Computed values

| Compound | System | Method | Remark | ⁷¹Ga NMR quadrupolar coupling parameter C_Q [MHz] | ηQ |
|---|---|---|---|---|---|
| amorphous InGaZnO4 of low density (4.75 g/cm³) | Ga atom (bonded to 4 O; 3.71 Å from the defect) at an O vacancy holding one H (charge +1; as H on metal; the missing O was bonded to 2 In and 1 Zn; nearest metals In at 2.1 Å, Zn at 2.5 Å, In at 2.6 Å, Zn at 2.9 Å and Zn at 3.7 Å) | r²SCAN | such values missed their lab check; a learned potential made the glass | -18.3 | 0.39 |